[r2SCAN] YPdZn in No. 62, (001) surface plane, outermost layer Zn, subsurface Pd: direction-averaged surface stress (tensile positive) = 0.5 N/m
[r2SCAN] C15 LaRu2 in Fd-3m, (111) surface, ending in half a plane of Ru over La: direction-averaged surface stress (tensile positive) = 2.4 N/m
[r2SCAN] Ba2NF in No. 166, (0001) surface plane, outermost layer a half-occupied layer of F, subsurface Ba: direction-averaged surface stress (tensile positive) = -0.3 N/m
[r2SCAN] Fe6AlSi in No. 123, (112) surface plane, outermost layer Fe6AlSi, subsurface Fe6AlSi: direction-averaged surface stress (tensile positive) = 2.6 N/m
[r2SCAN] Co3B in Pnma, (110) surface, ending in CoB over 4 Co: direction-averaged surface stress (tensile positive) = 2.8 N/m
[r²SCAN+rVV10] zinc blende HgSe, (100) surface plane, outermost layer a half-occupied layer of Hg, subsurface Se: direction-averaged surface stress (tensile positive) = 0.4 N/m
[r2SCAN] SrNi2Sn2 in P4/nmm, (101) surface, ending in half a plane of Sr over NiSn: direction-averaged surface stress (tensile positive) = 1.0 N/m
[r²SCAN+rVV10] Rb2WS4 in No. 62, (001) surface plane, outermost layer Rb, subsurface 2 S: direction-averaged surface stress (tensile positive) = 0.1 N/m
[r²SCAN+rVV10] Tl2HgSnSe4 in No. 121, (110) surface plane, outermost layer a half-occupied layer of Tl, subsurface Se: direction-averaged surface stress (tensile positive) = 0.3 N/m
[r²SCAN+U] Sr2Co(BO3)2 in C2/m, (001) surface, ending in Sr over 2 O: direction-averaged surface stress (tensile positive) = 0.3 N/m
[r2SCAN] Nd3ReO7 in Cmcm, (101) surface, ending in half a plane of O over O and O (remark: 4f levels left out): direction-averaged surface stress (tensile positive) = 0.8 N/m
[r2SCAN] BaMn2Sn2 in No. 139, (001) surface plane, outermost layer a half-occupied layer of Ba, subsurface Sn: direction-averaged surface stress (tensile positive) = 0.2 N/m
[r2SCAN] Ta2CN in P4/mmm, (110) surface, ending in Ta2CN over Ta2CN: direction-averaged surface stress (tensile positive) = 6.4 N/m
[r2SCAN] NaVSe2 in No. 166, (11-26) surface plane, outermost layer Se, subsurface NaV: direction-averaged surface stress (tensile positive) = 0.7 N/m
[r2SCAN] YNi2Si in No. 62, (100) surface plane, outermost layer Y, subsurface Si: direction-averaged surface stress (tensile positive) = 2.3 N/m
[r²SCAN+U] δ-Mn2GeO4, (010) surface plane, outermost layer O, subsurface Mn: direction-averaged surface stress (tensile positive) = -0.2 N/m
[r2SCAN] L12 Pt3In, (111) surface plane, outermost layer Pt3In, subsurface Pt3In: direction-averaged surface stress (tensile positive) = 2.6 N/m
[r2SCAN] CaPtGa2 in No. 63, (021) surface plane, outermost layer Ca, subsurface Ga: direction-averaged surface stress (tensile positive) = 0.9 N/m
[r2SCAN] Ba2MgB2S6 in C2/m, (001) surface, ending in Ba over 2 S: direction-averaged surface stress (tensile positive) = 0.2 N/m
[r²SCAN+rVV10] CH5B9Br5Cs in P4/nmm, (101) surface, ending in H over H: direction-averaged surface stress (tensile positive) = 0.0 N/m
[r2SCAN] MoCo2B4 in No. 71, (011) surface plane, outermost layer B, subsurface B and Co: direction-averaged surface stress (tensile positive) = 1.2 N/m
[r2SCAN] Nb10Si7 in No. 162, (10-10) surface plane, outermost layer 2 Si, subsurface 2 Nb: direction-averaged surface stress (tensile positive) = 4.0 N/m
[r²SCAN+rVV10] alpha-HgI2, (114) surface plane, outermost layer I, subsurface Hg: direction-averaged surface stress (tensile positive) = 0.0 N/m
[r2SCAN] Ba2InGaO5 in No. 74, (130) surface plane, outermost layer a half-occupied layer of Ga, subsurface O: direction-averaged surface stress (tensile positive) = 0.2 N/m